Relaxed structures from a DFT study of these cases:
- tetrakis(dimethylamido)hafnium adsorbed on a full inhibitor layer of (dimethylamino)trimethylsilane (bound by SiMe3(NMe2) + H* → SiC3H9* + C2H7N; 2.5 per nm²) on amorphous Si2N2O with 1.7 NH2, 3.4 OH and 3.4 NH per nm²
- the reaction N-H* + Hf(NMe2)4 → N-Hf(NMe2)3* + HNMe2 (Hf(NMe2)4 = tetrakis(dimethylamido)hafnium) at a full inhibitor layer of (dimethylamino)trimethylsilane (bound by SiMe3(NMe2) + H* → SiC3H9* + C2H7N; 2.5 per nm²) on amorphous Si2N2O with 1.7 NH2, 3.4 OH and 3.4 NH per nm²
- the reaction O-[C3H9Si]* + Hf(NMe2)4 → O-Hf(NMe2)3* + [C3H9Si]NMe2 (Hf(NMe2)4 = tetrakis(dimethylamido)hafnium) at a full inhibitor layer of (dimethylamino)trimethylsilane (bound by SiMe3(NMe2) + H* → SiC3H9* + C2H7N; 2.5 per nm²) on amorphous Si2N2O with 1.7 NH2, 3.4 OH and 3.4 NH per nm²
- the reaction O-H* + Hf(NMe2)4 → O-Hf(NMe2)3* + HNMe2 (Hf(NMe2)4 = tetrakis(dimethylamido)hafnium) at a full inhibitor layer of (dimethylamino)trimethylsilane (bound by SiMe3(NMe2) + H* → SiC3H9* + C2H7N; 2.5 per nm²) on amorphous Si2N2O with 1.7 NH2, 3.4 OH and 3.4 NH per nm²
- tetrakis(dimethylamido)hafnium adsorbed on a full inhibitor layer of (dimethylamino)trimethylsilane (bound by SiMe3(NMe2) + H* → SiC3H9* + C2H7N; 2.5 per nm²), less one molecule per cell, on amorphous Si2N2O with 1.7 NH2, 3.4 OH and 3.4 NH per nm²
- the reaction O-H* + Hf(NMe2)4 → O-Hf(NMe2)3* + HNMe2 (Hf(NMe2)4 = tetrakis(dimethylamido)hafnium) at a full inhibitor layer of (dimethylamino)trimethylsilane (bound by SiMe3(NMe2) + H* → SiC3H9* + C2H7N; 2.5 per nm²), less one molecule per cell, on amorphous Si2N2O with 1.7 NH2, 3.4 OH and 3.4 NH per nm²
- the reaction N-H* + Hf(NMe2)4 → N-Hf(NMe2)3* + HNMe2 (Hf(NMe2)4 = tetrakis(dimethylamido)hafnium) at a full inhibitor layer of (dimethylamino)trimethylsilane (bound by SiMe3(NMe2) + H* → SiC3H9* + C2H7N; 2.5 per nm²), less one molecule per cell, on amorphous Si2N2O with 1.7 NH2, 3.4 OH and 3.4 NH per nm²
- the reaction O-[C3H9Si]* + Hf(NMe2)4 → O-Hf(NMe2)3* + [C3H9Si]NMe2 (Hf(NMe2)4 = tetrakis(dimethylamido)hafnium) at a full inhibitor layer of (dimethylamino)trimethylsilane (bound by SiMe3(NMe2) + H* → SiC3H9* + C2H7N; 2.5 per nm²), less one molecule per cell, on amorphous Si2N2O with 1.7 NH2, 3.4 OH and 3.4 NH per nm²

They can include metastable forms and reference structures, such as a clean host or a free molecule. Learned potentials proposed many of the starting structures, and made any amorphous part.

A slab (C17H72HfN42O18Si38), relaxed in r2SCAN+rVV10 with the first 43 atoms held:
188
Lattice="10.922 0 0 0.0679 10.7905 0 0 0 32.5" pbc="T T F"
H 0.708 9.594 6
H 10.115 7.177 6.79
N 0.896 10.101 6.853
H 7.609 5.787 6.981
H 4.85 7.588 7.139
H 3.106 3.447 7.18
H 0.412 4.178 7.151
H 6.426 8.573 7.28
H 3.903 5.499 7.486
H 7.761 3.693 7.649
O 9.733 1.228 7.785
H 4.053 0.94 7.923
N 7.094 8.241 7.956
Si 10.594 10.637 7.956
N 2.712 3.195 8.079
Si 4.576 6.609 8.206
Si 7.427 6.565 8.23
Si 10.137 7.73 8.165
N 9.49 9.339 8.226
N 7.232 0.273 8.261
Si 1.631 9.395 8.302
H 3.095 9.39 8.338
N 7.762 3.069 8.437
Si 1.142 3.917 8.402
H 6.286 0.528 8.525
Si 8.35 1.501 8.583
N 0.922 7.84 8.628
Si 3.59 1.934 8.909
Si 7.85 9.495 8.861
N 6.018 6.035 9.082
N 8.939 6.819 9.06
N 0.775 10.541 9.269
N 3.588 7.161 9.469
O 0.424 2.97 9.571
N 1.164 5.246 9.554
Si 1.85 6.815 9.665
O 4.874 2.335 9.835
O 2.588 1.441 10.069
Si 8.107 3.356 10.133
N 8.503 1.684 10.305
N 9.365 4.446 10.44
Si 9.002 6.091 10.548
Si 0.161 4.258 10.594
Si 1.455 0.447 10.602
N 7.637 9.652 10.616
Si 6.157 5.461 10.725
N 6.681 3.826 10.947
Si 3.836 7.184 11.17
O 2.449 10.032 11.23
Si 7.751 0.536 11.257
Si 5.557 2.575 11.325
O 10.344 6.622 11.265
N 2.102 7.265 11.342
N 7.521 6.299 11.379
O 4.792 5.897 11.498
N 0.465 1.05 11.909
N 6.283 1.123 12.019
Si 1.793 8.799 12.037
O 4.415 8.406 12.069
N 0.12 9.127 12.104
N 0.481 4.029 12.312
Si 7.96 9.194 12.332
O 4.676 3.411 12.405
Si 10.409 7.642 12.536
N 8.79 10.722 12.524
Si 10.453 10.647 12.693
Si 0.928 2.435 12.862
Si 8.019 6.339 13.016
N 8.811 7.872 12.971
N 2.546 2.253 13.326
Si 6.003 0.199 13.545
N 6.691 9.322 13.492
Si 4.002 8.968 13.59
Si 3.777 3.362 13.742
N 9.012 5.065 13.695
Si 10.784 5.066 13.686
N 0.355 6.746 13.678
N 2.314 8.731 13.666
N 4.392 10.639 13.778
O 0.089 2.208 14.269
N 6.882 6.334 14.269
O 10.613 10.573 14.339
Si 3.323 1.096 14.384
O 3.309 4.757 14.42
Si 1.326 7.755 14.703
Si 6.43 7.98 14.671
O 6.627 1.024 14.82
N 4.738 8.018 14.798
H 4.316 7.099 14.871
N 4.425 2.344 14.955
Si 7.803 5.001 15.011
Si 0.409 0.913 15.204
O 6.903 3.654 15.237
N 0.635 4.618 15.171
N 2.059 0.495 15.323
H 10.712 9.213 15.35
H 0.398 3.699 15.521
Si 2.22 5.132 15.61
Si 6.006 2.313 15.684
N 2.274 6.807 15.704
O 0.402 8.584 15.769
H 2.289 10.444 15.863
H 8.356 10.788 15.957
O 7.178 8.209 16.088
H 2.957 7.267 16.282
H 9.601 5.236 16.409
H 5.019 10.343 16.449
N 8.602 5.414 16.475
O 10.774 1.157 16.679
H 8.503 6.407 16.667
C 8.377 10.51 17.01
O 2.561 4.643 17.131
H 2.576 2.265 17.216
H 9.328 10.013 17.205
Si 7.05 9.281 17.347
N 5.926 2.136 17.397
H 5.407 4.639 17.387
C 5.273 9.837 17.382
H 5.136 1.487 17.472
H 4.634 8.958 17.454
H 8.274 0.646 17.579
H 6.455 6.073 17.558
H 0.228 6.893 17.571
H 7.552 4.002 17.931
H 2.997 0.719 17.956
H 4.111 7.064 18.003
C 2.369 1.606 18.055
C 5.998 5.232 18.084
H 0.898 9.513 18.139
Si 0.571 1.151 18.181
H 5.037 10.492 18.218
H 10.564 5.399 18.33
C 0.381 6.194 18.396
H 2.66 7.992 18.393
Si 2.134 5.568 18.471
H 10.768 3.422 18.57
C 3.226 7.09 18.64
H 8.416 7.739 18.64
N 7 4.357 18.714
H 5.329 5.624 18.84
C 7.508 8.303 18.87
C 0.505 10.215 18.882
H 2.688 2.127 18.953
H 9.47 2.313 19.012
H 8.527 5.793 18.993
C 10.548 2.475 19.066
H 10.409 9.901 19.108
H 6.734 7.601 19.18
H 0.187 6.735 19.33
H 8.266 0.069 19.559
Hf 6.073 2.423 19.643
C 7.968 5.062 19.57
H 3.579 7.206 19.669
H 7.746 8.922 19.732
H 1.1 10.109 19.792
H 1.624 3.724 20.045
H 8.664 4.331 19.976
C 2.332 4.547 20.006
H 10.814 2.579 20.119
H 3.339 4.143 20.129
H 6.286 10.249 20.129
N 4.747 0.954 20.333
H 4.649 9.628 20.268
H 7.463 5.564 20.39
H 2.714 0.408 20.528
C 8.445 0.538 20.523
H 5.32 5.763 20.549
H 9.529 0.659 20.626
N 7.769 1.812 20.624
C 5.331 10.422 20.617
H 2.131 5.196 20.864
C 3.463 1.069 20.987
H 3.083 2.089 20.959
N 5.442 3.728 21.159
H 8.194 10.634 21.316
C 5.283 5.139 21.437
H 5.478 10.267 21.701
C 8.256 2.482 21.822
H 9.344 2.629 21.766
H 4.322 5.34 21.933
H 3.535 0.772 22.046
H 7.788 3.454 21.955
H 6.064 5.502 22.126
H 5.46 1.999 22.398
C 5.235 3.063 22.448
H 8.062 1.88 22.722
H 4.2 3.185 22.799
H 5.885 3.508 23.215

A slab (C15H65HfN41O18Si38), relaxed in r2SCAN+rVV10 with the first 43 atoms held:
178
Lattice="10.922 0 0 0.0679 10.7905 0 0 0 32.5" pbc="T T F"
H 0.708 9.594 6
H 10.115 7.177 6.79
N 0.896 10.101 6.853
H 7.609 5.787 6.981
H 4.85 7.588 7.139
H 3.106 3.447 7.18
H 0.412 4.178 7.151
H 6.426 8.573 7.28
H 3.903 5.499 7.486
H 7.761 3.693 7.649
O 9.733 1.228 7.785
H 4.053 0.94 7.923
N 7.094 8.241 7.956
Si 10.594 10.637 7.956
N 2.712 3.195 8.079
Si 4.576 6.609 8.206
Si 7.427 6.565 8.23
Si 10.137 7.73 8.165
N 9.49 9.339 8.226
N 7.232 0.273 8.261
Si 1.631 9.395 8.302
H 3.095 9.39 8.338
N 7.762 3.069 8.437
Si 1.142 3.917 8.402
H 6.286 0.528 8.525
Si 8.35 1.501 8.583
N 0.922 7.84 8.628
Si 3.59 1.934 8.909
Si 7.85 9.495 8.861
N 6.018 6.035 9.082
N 8.939 6.819 9.06
N 0.775 10.541 9.269
N 3.588 7.161 9.469
O 0.424 2.97 9.571
N 1.164 5.246 9.554
Si 1.85 6.815 9.665
O 4.874 2.335 9.835
O 2.588 1.441 10.069
Si 8.107 3.356 10.133
N 8.503 1.684 10.305
N 9.365 4.446 10.44
Si 9.002 6.091 10.548
Si 0.161 4.258 10.594
Si 1.453 0.451 10.605
N 7.642 9.656 10.606
Si 6.161 5.464 10.73
N 6.683 3.827 10.949
Si 3.832 7.181 11.17
O 2.448 10.037 11.239
Si 7.753 0.539 11.255
Si 5.557 2.575 11.315
O 10.344 6.613 11.271
N 2.099 7.262 11.343
N 7.528 6.296 11.39
O 4.796 5.902 11.503
N 0.457 1.053 11.911
N 6.278 1.123 12.01
Si 1.79 8.797 12.037
O 4.393 8.407 12.069
N 0.118 9.123 12.074
N 0.456 4.025 12.326
Si 7.966 9.194 12.308
O 4.647 3.403 12.37
Si 10.415 7.643 12.532
N 8.791 10.722 12.521
Si 10.455 10.636 12.683
Si 0.899 2.431 12.888
Si 8.029 6.358 13.031
N 8.819 7.887 12.968
N 2.524 2.247 13.335
N 6.664 9.315 13.419
Si 5.992 0.178 13.511
Si 3.984 8.965 13.591
Si 3.765 3.356 13.713
Si 10.781 5.077 13.712
N 0.356 6.754 13.682
N 2.298 8.733 13.676
N 9.016 5.115 13.766
N 4.381 10.633 13.782
O 0.077 2.178 14.307
N 6.879 6.365 14.267
O 10.643 10.527 14.318
Si 3.309 1.094 14.388
O 3.331 4.765 14.381
Si 6.432 8.014 14.629
H 4.4 7.035 14.713
Si 1.325 7.746 14.725
O 6.646 0.966 14.806
N 4.733 7.993 14.78
N 4.429 2.337 14.918
O 6.865 3.618 15.032
Si 7.742 4.994 15.016
Si 0.4 0.862 15.218
N 0.668 4.615 15.163
N 2.067 0.522 15.377
H 10.678 9.152 15.406
Si 6.024 2.296 15.57
H 0.361 3.754 15.589
Si 2.249 5.121 15.585
N 2.293 6.796 15.714
O 0.402 8.554 15.811
H 2.315 10.491 15.942
O 7.206 8.4 15.984
H 3.122 7.24 16.081
H 5.045 10.365 16.286
H 8.098 0.342 16.557
N 8.26 5.243 16.602
O 10.707 0.959 16.69
H 8.951 5.942 16.83
O 2.629 4.58 17.083
N 5.954 2.223 17.302
H 8.233 4.489 17.269
C 5.16 9.901 17.266
H 4.993 2.588 17.417
H 4.425 9.102 17.353
Si 6.897 9.215 17.375
H 9.164 9.944 17.378
C 8.22 10.492 17.435
H 2.522 2.302 17.566
H 0.383 6.869 17.68
H 10.472 3.503 17.894
H 2.709 0.593 17.984
H 4.383 6.86 17.981
H 4.907 10.67 17.994
Si 0.351 1.243 18.223
C 2.186 1.516 18.242
H 6.931 6.969 18.242
H 2.947 7.878 18.199
H 8.21 0.321 18.333
H 6.109 4.797 18.438
Si 2.31 5.508 18.45
C 0.575 6.194 18.517
H 10.72 5.433 18.551
C 3.462 6.984 18.557
H 9.253 2.537 18.733
C 10.32 2.771 18.692
C 7.099 7.935 18.72
H 0.506 9.651 18.775
H 8.122 7.93 19.106
H 2.499 1.778 19.252
C 0.125 10.537 19.294
Hf 6.129 1.811 19.414
H 0.496 6.781 19.44
C 6.219 4.916 19.517
H 10.001 10.365 19.53
H 10.609 3.229 19.638
H 3.753 7.172 19.594
H 6.416 8.015 19.566
H 7.199 5.369 19.715
H 4.998 9.66 19.795
H 3.614 3.976 19.883
C 2.63 4.449 19.943
H 5.46 5.628 19.867
H 1.886 3.668 20.085
H 3.313 10.067 20.104
N 6.094 3.648 20.197
H 0.68 10.635 20.232
N 4.603 0.867 20.438
H 7.07 9.938 20.366
C 4.347 10.243 20.442
N 7.724 1.124 20.519
H 2.619 5.087 20.832
H 8.677 2.925 21.033
H 8.69 10.06 21.035
C 7.707 10.551 21.005
H 9.677 1.481 21.244
H 2.715 1.298 21.293
C 8.655 1.877 21.33
C 3.786 1.504 21.455
H 3.909 2.583 21.463
H 4.434 9.826 21.457
C 6.125 3.834 21.636
H 7.019 4.395 21.94
H 5.248 4.403 21.976
H 7.288 10.509 22.023
H 6.135 2.877 22.161
H 8.384 1.832 22.398
H 4.029 1.12 22.458

A slab (C17H72HfN42O18Si38), relaxed in r2SCAN+rVV10 with the first 43 atoms held:
188
Lattice="10.922 0 0 0.0679 10.7905 0 0 0 32.5" pbc="T T F"
H 0.708 9.594 6
H 10.115 7.177 6.79
N 0.896 10.101 6.853
H 7.609 5.787 6.981
H 4.85 7.588 7.139
H 3.106 3.447 7.18
H 0.412 4.178 7.151
H 6.426 8.573 7.28
H 3.903 5.499 7.486
H 7.761 3.693 7.649
O 9.733 1.228 7.785
H 4.053 0.94 7.923
N 7.094 8.241 7.956
Si 10.594 10.637 7.956
N 2.712 3.195 8.079
Si 4.576 6.609 8.206
Si 7.427 6.565 8.23
Si 10.137 7.73 8.165
N 9.49 9.339 8.226
N 7.232 0.273 8.261
Si 1.631 9.395 8.302
H 3.095 9.39 8.338
N 7.762 3.069 8.437
Si 1.142 3.917 8.402
H 6.286 0.528 8.525
Si 8.35 1.501 8.583
N 0.922 7.84 8.628
Si 3.59 1.934 8.909
Si 7.85 9.495 8.861
N 6.018 6.035 9.082
N 8.939 6.819 9.06
N 0.775 10.541 9.269
N 3.588 7.161 9.469
O 0.424 2.97 9.571
N 1.164 5.246 9.554
Si 1.85 6.815 9.665
O 4.874 2.335 9.835
O 2.588 1.441 10.069
Si 8.107 3.356 10.133
N 8.503 1.684 10.305
N 9.365 4.446 10.44
Si 9.002 6.091 10.548
Si 0.161 4.258 10.594
Si 1.452 0.455 10.606
N 7.645 9.644 10.601
Si 6.163 5.465 10.733
N 6.674 3.824 10.96
Si 7.745 0.53 11.236
Si 3.834 7.176 11.161
O 2.459 10.047 11.236
Si 5.528 2.586 11.335
O 10.357 6.61 11.251
N 2.103 7.265 11.338
N 7.528 6.31 11.384
O 4.794 5.896 11.507
N 0.463 1.061 11.917
N 6.24 1.086 11.951
O 4.406 8.411 12.037
Si 1.801 8.804 12.028
N 0.132 9.129 12.053
N 0.49 4.008 12.334
Si 7.986 9.184 12.298
O 4.63 3.397 12.439
Si 10.452 7.638 12.512
N 8.79 10.721 12.506
Si 10.457 10.638 12.666
Si 0.912 2.416 12.925
Si 8.066 6.388 13.011
N 8.862 7.899 12.955
Si 5.976 0.107 13.424
N 2.536 2.212 13.381
N 6.678 9.255 13.413
Si 3.989 8.925 13.569
N 9.073 5.126 13.672
Si 10.832 5.081 13.703
N 0.397 6.748 13.652
N 2.312 8.717 13.662
Si 3.743 3.344 13.809
N 4.386 10.584 13.781
N 6.951 6.352 14.275
O 10.663 10.534 14.292
Si 3.327 1.046 14.408
O 0.105 2.162 14.363
O 6.716 0.926 14.629
O 6.826 3.634 14.609
H 4.413 6.945 14.596
Si 6.425 7.96 14.646
O 3.268 4.645 14.651
Si 1.354 7.72 14.714
N 4.722 7.907 14.722
N 4.48 2.263 14.939
Si 7.82 4.901 14.868
N 0.593 4.649 15.224
Si 0.417 0.823 15.253
Si 6.146 2.309 15.28
H 10.71 9.173 15.28
N 2.094 0.515 15.439
H 0.198 3.827 15.659
N 2.303 6.794 15.747
O 0.409 8.579 15.73
Si 2.139 5.102 15.86
H 3.213 7.196 15.924
H 2.338 10.504 16.032
O 7.043 8.31 16.092
H 8.063 0.156 16.24
H 5.215 4.873 16.265
N 8.506 4.737 16.397
H 9.386 5.167 16.639
H 4.98 10.724 16.561
O 10.685 0.762 16.713
N 6.575 2.413 16.94
H 7.584 2.346 17.032
H 4.785 6.422 16.959
C 5.372 5.523 17.124
H 6.412 5.846 17.132
H 10.057 6.832 17.149
H 7.971 4.452 17.2
H 4.324 9.248 17.243
C 8.169 10.486 17.225
H 9.084 9.895 17.266
O 2.277 4.688 17.415
Si 6.809 9.272 17.4
C 5.091 10.013 17.383
H 6.178 1.69 17.525
H 4.037 2.739 17.461
H 0.843 7.063 17.463
H 2.587 0.984 17.948
C 10.803 6.935 17.949
H 8.164 0.467 17.987
H 0.111 3.421 18.031
H 3.067 7.019 18.038
H 9.434 2.743 18.145
Si 0.103 0.951 18.325
H 4.868 10.538 18.316
H 10.555 7.89 18.444
H 2.025 10.196 18.437
C 4.115 2.978 18.521
C 1.882 0.487 18.607
C 10.438 2.685 18.578
Si 4.919 4.655 18.701
H 3.106 2.891 18.916
H 8.733 5.765 18.931
N 10.823 5.831 18.872
H 6.569 7.313 18.948
H 4.478 7.711 18.863
H 4.721 2.219 19.024
C 3.56 7.14 19.003
C 7.067 8.283 18.962
H 8.133 8.097 19.102
H 10.138 9.603 19.233
H 7.108 3.724 19.253
H 2.174 0.672 19.642
H 10.354 2.974 19.619
Hf 1.658 5.031 19.564
N 3.825 5.821 19.63
C 9.592 5.775 19.616
C 10.199 10.644 19.553
H 2.908 7.715 19.665
H 9.128 0.185 19.819
C 6.415 4.371 19.798
H 6.711 8.835 19.838
H 6.956 5.271 20.087
H 9.52 4.878 20.234
H 0.584 7.9 20.165
H 9.459 6.644 20.28
H 10.805 10.658 20.466
H 6.139 3.839 20.712
H 3.772 3.068 20.937
N 1.686 3.432 20.878
C 4.337 6.096 20.995
H 5.336 6.537 20.953
N 1.339 6.258 21.248
C 0.863 7.622 21.179
H 2.783 1.685 21.398
C 2.852 2.783 21.443
H 10.605 3.74 21.487
H 3.663 6.792 21.487
H 1.629 8.344 21.522
H 0.225 2.051 21.569
H 4.379 5.184 21.588
C 0.539 3.098 21.704
H 10.909 7.787 21.827
H 2.969 3.042 22.508
C 1.631 5.965 22.636
H 0.767 3.23 22.77
H 2.127 5.003 22.751
H 2.281 6.729 23.097
H 0.71 5.948 23.241

A slab (C12H57HfN41O18Si37), relaxed in r2SCAN+rVV10 with the first 43 atoms held:
166
Lattice="10.922 0 0 0.0679 10.7905 0 0 0 32.5" pbc="T T F"
H 0.708 9.594 6
H 10.115 7.177 6.79
N 0.896 10.101 6.853
H 7.609 5.787 6.981
H 4.85 7.588 7.139
H 3.106 3.447 7.18
H 0.412 4.178 7.151
H 6.426 8.573 7.28
H 3.903 5.499 7.486
H 7.761 3.693 7.649
O 9.733 1.228 7.785
H 4.053 0.94 7.923
N 7.094 8.241 7.956
Si 10.594 10.637 7.956
N 2.712 3.195 8.079
Si 4.576 6.609 8.206
Si 7.427 6.565 8.23
Si 10.137 7.73 8.165
N 9.49 9.339 8.226
N 7.232 0.273 8.261
Si 1.631 9.395 8.302
H 3.095 9.39 8.338
N 7.762 3.069 8.437
Si 1.142 3.917 8.402
H 6.286 0.528 8.525
Si 8.35 1.501 8.583
N 0.922 7.84 8.628
Si 3.59 1.934 8.909
Si 7.85 9.495 8.861
N 6.018 6.035 9.082
N 8.939 6.819 9.06
N 0.775 10.541 9.269
N 3.588 7.161 9.469
O 0.424 2.97 9.571
N 1.164 5.246 9.554
Si 1.85 6.815 9.665
O 4.874 2.335 9.835
O 2.588 1.441 10.069
Si 8.107 3.356 10.133
N 8.503 1.684 10.305
N 9.365 4.446 10.44
Si 9.002 6.091 10.548
Si 0.161 4.258 10.594
Si 1.448 0.451 10.609
N 7.655 9.654 10.611
Si 6.163 5.467 10.732
N 6.686 3.829 10.953
Si 3.831 7.178 11.177
Si 7.762 0.535 11.255
Si 5.559 2.573 11.298
O 10.338 6.612 11.289
N 2.097 7.261 11.344
O 2.441 10.041 11.254
N 7.53 6.307 11.386
O 4.797 5.899 11.499
N 0.43 1.044 11.907
N 6.267 1.109 11.971
Si 1.794 8.792 12.049
O 4.39 8.395 12.092
N 0.123 9.118 12.092
O 4.597 3.393 12.303
N 0.43 4.026 12.33
Si 7.962 9.196 12.32
N 8.786 10.723 12.539
Si 10.426 7.638 12.554
Si 10.452 10.623 12.704
Si 0.847 2.427 12.879
Si 8.024 6.395 13.026
N 8.83 7.905 12.985
N 2.471 2.248 13.305
N 6.639 9.297 13.419
Si 5.947 0.156 13.45
Si 3.7 3.381 13.629
Si 3.981 8.975 13.608
Si 10.78 5.077 13.734
N 0.378 6.75 13.706
N 2.302 8.711 13.691
N 4.334 10.664 13.716
N 9.018 5.162 13.78
O 3.25 4.805 14.24
N 6.847 6.387 14.232
O 0.028 2.165 14.301
O 10.665 10.506 14.347
Si 3.275 1.115 14.352
O 6.619 0.964 14.713
O 6.843 3.62 14.707
Si 6.401 8.015 14.661
N 4.39 2.378 14.84
Si 1.374 7.71 14.753
Si 7.69 4.99 14.935
N 4.734 8.139 14.868
Si 0.38 0.879 15.241
N 0.671 4.583 15.174
Si 6.014 2.359 15.327
H 4.18 7.385 15.269
N 2.063 0.582 15.417
H 10.786 9.142 15.46
H 0.36 3.714 15.579
Si 2.284 5.063 15.562
N 2.365 6.752 15.751
O 0.497 8.532 15.873
O 7.205 8.313 16.036
H 2.324 10.543 15.968
H 7.878 0.329 16.561
N 8.106 5.042 16.573
O 10.658 1.01 16.706
H 2.427 7.093 16.702
H 4.959 10.339 16.865
N 6.117 2.446 17.035
O 2.77 4.403 16.957
H 8.448 5.902 16.973
H 7.505 4.531 17.206
H 9.144 10.087 17.296
C 8.146 10.498 17.433
H 6.916 2.033 17.496
H 5.272 2.178 17.522
Si 6.98 9.078 17.47
H 4.522 8.804 17.62
H 10.773 5.038 17.677
C 5.215 9.646 17.672
H 2.195 2.274 17.82
H 8.081 0.318 18.337
H 2.592 0.63 18.278
Si 0.132 0.972 18.316
H 0.309 9.291 18.311
C 1.921 1.464 18.502
H 9.37 2.772 18.476
H 1.553 7.461 18.516
H 5.075 10.163 18.627
C 10.654 5.355 18.716
H 10.524 6.449 18.724
H 8.546 7.615 18.665
H 6.908 6.946 18.751
C 7.49 7.869 18.8
H 2.795 8.687 18.779
Hf 2.783 4.794 18.914
C 10.961 10.052 19.046
H 5.675 4.205 19.097
H 9.721 4.918 19.092
C 9.914 2.16 19.199
C 2.373 7.754 19.179
N 3.369 6.708 19.302
H 9.959 9.829 19.412
H 2.114 1.766 19.533
N 0.867 4.958 19.523
H 9.185 1.633 19.818
H 10.484 2.836 19.838
H 7.38 8.283 19.806
H 5.742 2.628 19.883
H 4.9 8.033 19.907
H 0.732 9.968 19.888
C 5.377 3.659 19.999
N 3.942 3.708 20.189
C 4.403 7.112 20.235
H 1.924 8.001 20.153
H 5.167 6.343 20.339
H 5.913 4.1 20.854
C 0.682 5.292 20.924
H 0.347 6.331 21.05
H 3.982 7.309 21.235
H 3.822 1.894 21.268
C 3.538 2.955 21.355
H 10.854 4.642 21.4
H 2.454 2.993 21.492
H 1.617 5.178 21.485
H 4.006 3.343 22.272

A slab (C14H64HfN42O18Si37), relaxed in r2SCAN+rVV10 with the first 43 atoms held:
176
Lattice="10.922 0 0 0.0679 10.7905 0 0 0 32.5" pbc="T T F"
H 0.708 9.594 6
H 10.115 7.177 6.79
N 0.896 10.101 6.853
H 7.609 5.787 6.981
H 4.85 7.588 7.139
H 3.106 3.447 7.18
H 0.412 4.178 7.151
H 6.426 8.573 7.28
H 3.903 5.499 7.486
H 7.761 3.693 7.649
O 9.733 1.228 7.785
H 4.053 0.94 7.923
N 7.094 8.241 7.956
Si 10.594 10.637 7.956
N 2.712 3.195 8.079
Si 4.576 6.609 8.206
Si 7.427 6.565 8.23
Si 10.137 7.73 8.165
N 9.49 9.339 8.226
N 7.232 0.273 8.261
Si 1.631 9.395 8.302
H 3.095 9.39 8.338
N 7.762 3.069 8.437
Si 1.142 3.917 8.402
H 6.286 0.528 8.525
Si 8.35 1.501 8.583
N 0.922 7.84 8.628
Si 3.59 1.934 8.909
Si 7.85 9.495 8.861
N 6.018 6.035 9.082
N 8.939 6.819 9.06
N 0.775 10.541 9.269
N 3.588 7.161 9.469
O 0.424 2.97 9.571
N 1.164 5.246 9.554
Si 1.85 6.815 9.665
O 4.874 2.335 9.835
O 2.588 1.441 10.069
Si 8.107 3.356 10.133
N 8.503 1.684 10.305
N 9.365 4.446 10.44
Si 9.002 6.091 10.548
Si 0.161 4.258 10.594
Si 1.461 0.439 10.608
N 7.649 9.66 10.605
Si 6.164 5.466 10.73
N 6.685 3.829 10.955
Si 3.833 7.168 11.185
Si 7.762 0.54 11.255
Si 5.556 2.575 11.297
O 10.342 6.604 11.283
N 2.103 7.251 11.347
O 2.458 10.033 11.263
N 7.523 6.312 11.394
O 4.795 5.885 11.497
N 0.441 1.039 11.892
N 6.263 1.114 11.971
O 4.389 8.36 12.139
Si 1.815 8.781 12.062
N 0.143 9.107 12.065
O 4.584 3.379 12.303
N 0.433 4.013 12.322
Si 7.963 9.204 12.303
Si 10.432 7.639 12.541
N 8.799 10.723 12.527
Si 10.467 10.61 12.674
Si 0.848 2.412 12.88
Si 8.016 6.414 13.037
N 8.834 7.916 12.965
N 2.463 2.231 13.345
Si 5.922 0.164 13.439
N 6.629 9.317 13.386
Si 3.704 3.358 13.641
N 8.998 5.142 13.722
Si 10.755 5.069 13.697
N 0.366 6.741 13.698
N 2.316 8.674 13.715
Si 3.996 8.957 13.659
N 4.315 10.659 13.747
O 3.218 4.791 14.214
O 10.919 2.135 14.279
N 6.914 6.444 14.328
O 10.717 10.453 14.3
Si 3.26 1.11 14.413
O 6.633 0.944 14.707
Si 6.471 8.096 14.692
O 6.751 3.697 14.779
Si 1.37 7.679 14.764
N 4.412 2.365 14.854
Si 7.732 4.992 14.949
N 4.796 8.184 14.947
N 0.606 4.566 15.148
Si 0.335 0.85 15.228
Si 6.049 2.334 15.346
H 4.274 7.429 15.385
N 2.025 0.623 15.495
H 0.306 3.686 15.537
Si 2.222 5.022 15.512
H 10.763 9.083 15.501
N 2.34 6.701 15.789
O 0.494 8.486 15.894
O 7.424 8.57 15.943
H 7.628 9.512 15.93
H 2.286 10.625 16.104
N 8.27 4.977 16.544
O 10.444 0.916 16.605
H 2.123 6.946 16.75
O 2.674 4.219 16.838
H 9.089 5.499 16.814
N 6.407 2.232 17.018
H 8.157 4.124 17.073
H 5.603 5.016 17.265
H 6.324 1.314 17.433
H 6.004 2.915 17.643
H 4.792 6.494 17.748
C 4.977 5.457 18.045
H 4.405 8.835 18.047
H 6.165 8.979 17.963
H 9.137 7.634 18.105
H 0.587 3.221 18.209
Si 10.546 0.949 18.254
Si 3.363 4.56 18.303
H 1.147 9.75 18.344
H 2.044 0.443 18.438
H 3.898 2.159 18.418
H 5.167 10.381 18.42
H 9.775 3.278 18.545
C 5.286 9.288 18.532
H 8.85 10.008 18.537
H 8.131 0.864 18.636
H 7.654 6.82 18.591
C 10.699 2.737 18.761
C 1.188 10.756 18.774
C 8.97 0.224 18.92
H 2.247 6.704 18.938
C 8.674 7.06 18.922
H 5.563 5.493 18.969
H 9.216 6.103 19.012
C 3.595 2.914 19.149
H 1.17 5.326 19.2
C 2.206 5.664 19.276
H 2.665 2.571 19.608
H 10.904 2.846 19.83
H 4.355 2.955 19.934
H 10.556 8.692 19.907
N 5.396 8.909 19.919
H 1.246 10.654 19.861
H 8.99 0.156 20.011
N 8.672 7.782 20.176
H 2.475 5.67 20.335
H 3.306 8.779 20.293
C 10.004 8.085 20.638
H 4.021 10.372 20.6
C 4.21 9.288 20.663
H 6.798 4.13 20.79
H 10.593 7.168 20.799
Hf 6.849 7.97 21.019
H 8.191 5.164 21.165
H 4.536 4.951 21.32
C 7.185 4.892 21.49
N 6.329 6.058 21.539
H 9.965 8.635 21.58
H 4.317 9.044 21.728
H 6.52 0.047 21.8
C 4.996 5.708 21.975
H 4.338 6.583 21.974
H 7.267 4.404 22.474
N 7.099 9.026 22.738
C 6.886 10.46 22.783
H 4.994 5.292 22.994
H 7.731 0.206 23.083
H 6.098 10.734 23.501
H 7.604 7.414 23.978
C 7.474 8.497 24.031
H 8.417 8.935 24.39
H 6.709 8.708 24.795
